Simulation summary

crystal; system; method; remark; Bader charge of H [e]
interstitial hydrogen in amorphous indium–gallium–tin–zinc oxide, In:Ga:Sn:Zn = 2:1:1:2; defect charge 0, H bridging Zn and Sn at 1.73 and 1.94 Å respectively, H to nearest O 2.15 Å; r²SCAN; a learned potential made the glass; -0.30